Simulation summary

1. W$_2$V$_2$S$_5$Te$_3$ (space group P3m1, No. 156), neutral Te vacancy defect (Va$_{Te}$) (site 2 of 3), vs. pure elements, 36 atoms/cell: BEEF-vdW (remark: doubtful: it includes the strain energy of another functional's geometry) E$_{form}$ 1.41 eV